With DFT (PBEsol), we obtain for GeSi2O6 (C2) (+1% (001) biaxial strain, out-of-plane dimension fixed) a CBM effective mass of 0.52 m_e. Calculations on nordenskiöldine (CaB2SnO6) (pressurized to 16 GPa) with AM05 yield a hole conductivity effective mass (directional harmonic mean) of 2.529 m_e. With DFT (PBEsol), we obtain for ScInNa2O4 (P-3m1) a formation energy per atom of -2.07 eV per atom. With MACE-MPA-0 (machine-learned potential), we obtain for a 2D sheet of TiSeTe (uniaxially strained by +2% along a shortest lattice vector) a total energy per atom referenced to zero strain of 2.476 meV per atom and a uniaxial stress as force per unit width (positive for tension) of 1.018 N/m. Calculations on CdZnSSe (Pmm2) (-0.8% uniaxial strain along [001]) with PET-MAD-S 1.6 (machine-learned potential) yield a volume per atom of 23.9 Å³/atom. Calculations on ordered Ge0.25Si0.75C (Pmm2) (-3% equibiaxial strain in (001)) with LAK yield a density of electronic states g(E) within roughly 0.2 eV on either side of the Fermi level of 0.185 states/eV per atom. Calculations on NiFe3B2 (Fmm2) (uniaxial strain ε = -2% along [001]) with DFT (PBEsol) yield a volume per atom of 8.6 Å³/atom. With HSE06 hybrid DFT, we obtain for InSc2YN4 (Cccm) (remark: doubtful: it includes the strain energy of another functional's geometry) a total-energy difference E − E(ordered I-4m2) of -8.828 meV per atom. Calculations on GeSi3C3Sn (Pm) with PET-OMat-S (machine-learned potential) yield a volume per atom of 14.2 Å³/atom. Calculations on ordered Sc0.25In0.25Al0.5N (P2/m) with WC (remark: doubtful) yield a hole conductivity effective mass (directional harmonic mean) of 0.540 m_e. With DFT (PBEsol), we obtain for Cd2RuSc (Fm-3m) a volume per atom of 17.7 Å³/atom. Calculations on GaAuSSe (P3m1) with DFT-LDA yield a formation energy per atom of -0.26 eV per atom.